{"formula": "triclinic SbTeS₂", "sg": "#1", "xc": "rVV10", "remark": "without LO-TO splitting", "highest Γ-point phonon frequency [cm^-1]": 299}
{"formula": "Zr4AgCu", "sg": "P4/mmm", "xc": "EAM (force field)", "remark": "doubtful: it relaxed to a cell whose proportions differ from the given one's by over 8%", "elastic stiffness c44 [GPa]": 65.27, "Poisson's ratio from the Hill-averaged bulk and shear moduli": 0.361, "polycrystalline longitudinal sound velocity [km s⁻¹]": 4.515, "vt (polycrystal) [km s⁻¹]": 2.103, "Debye temperature from elastic constants [K]": 260.1}
{"formula": "monoclinic KNa₅O₂S", "sg": "#8", "xc": "DFT-r2SCAN", "formation energy from the elements [eV per atom]": -1.25}
{"formula": "TiNi2Al", "sg": "P4/mmm", "expt.": "TiNi2Al (Heusler, Fm-3m): band gap 0 eV (a metal, no gap)", "xc": "DFT-r2SCAN", "theoretical VBM–CBM gap [eV]": 0.00}
{"formula": "rhombohedral Ge₃La₂S₆", "sg": "#160", "xc": "r2SCAN+rVV10", "remark": "without LO-TO splitting", "highest Γ-point phonon frequency [cm^-1]": 290}
{"formula": "tetragonal MgCu₄Zn₂Ga", "sg": "#123", "xc": "DFT-HSE06", "average volume per atom [A^3/atom]": 13.7}
{"formula": "orthorhombic Eu₂Mg₄AgAu", "sg": "#38", "xc": "DFT-PBEsol", "density of states N(E) averaged over approximately EF ± 0.4 eV [states/eV per atom]": 1.881, "spin polarization around the Fermi energy [%]": 72.47, "Voigt–Reuss–Hill shear modulus [GPa]": 23.08, "VRH Young's modulus [GPa]": 58.97, "maximum zone-centre phonon frequency ω_max of the modelled cell [cm^-1]": 233.2, "largest on-site spin moment [Bohr magnetons]": 6.813}
{"formula": "InGa5P5As", "sg": "P3m1", "xc": "DFT-PBEsol", "vt (polycrystal) [km s⁻¹]": 3.212, "Debye temperature from elastic constants [K]": 382.6}